Crystal; System; Theory; Remark; Thermochemical onset at 0 K [eV]
the gas-phase dissociative ionization e⁻ + Ru(CO)2(CNMe) → Ru(CO)2 + CNMe⁺ + 2 e⁻; CNMe: methyl isocyanide; r²SCAN-D4//ωB97X-D3(BJ); not checked against measurements; 13.08
gas-phase EI fragmentation pathway MoCl₃(NH₂) + e⁻ → MoCl₂(NH₂) + Cl⁺ + 2e⁻; -; CCSD(T)//ωB97X-D3(BJ); not checked against measurements; 16.21